harmonic transition-state theory on r2SCAN+rVV10//rev-vdW-DF2 run on the reaction N2H4* → 2 NH2* on Mo(321) precovered with 7.2 Cl per nm², 1.11 nm² cell (remark: the same calculation in rev-vdW-DF2 missed its lab check on clean surfaces' barriers; any barrier to entering the layer is left out) finished: log10 of the unblocked reaction probability per gas-surface encounter at 300 °C (no blocking by the layer) = 0.0
harmonic transition-state theory on optB88-vdW//rev-vdW-DF2 run on the reaction CH3CH2I* → C2H5* + I* on Rh(111) precovered with 3.0 PF3 per nm², 1.01 nm² cell (remark: the same calculation in rev-vdW-DF2 missed its lab check on clean surfaces' barriers; any barrier to entering the layer is left out) finished: log10 of the unblocked reaction probability per gas-surface encounter at 300 °C (no blocking by the layer) = 0.0
harmonic transition-state theory on r2SCAN+rVV10//rev-vdW-DF2 run on reaction Ru(cymene)(chd)* → Ru(chd)* + cymene* on Ru(10-15) precovered with 5.9 NH per nm², 1.69 nm² cell, chd: 1,3-cyclohexadiene, cymene: p-cymene (remark: the same calculation in rev-vdW-DF2 missed its lab check on clean surfaces' barriers; the barrier may be far too high, as the path may not begin at the reactant's lowest pose; the layer rearranges into a higher form than its reference, and a lower one may exist; the search may have missed a lower arrangement of the layer; may be too fast, as any rise to the separated fragments isn't counted) finished: log10 of the unblocked reaction probability per gas-surface encounter at 300 °C (no blocking by the layer) = 0.0
harmonic transition-state theory on RPBE//rev-vdW-DF2 run on decomposition of surface-bound HCOOH to surface-bound HCOO and H on Ir(111) with 2.9 coadsorbed PF3 per nm², 1.03 nm² cell (remark: any barrier to entering the layer is left out) finished: log10 of the unblocked reaction probability per gas-surface encounter at 300 °C (no blocking by the layer) = -7.5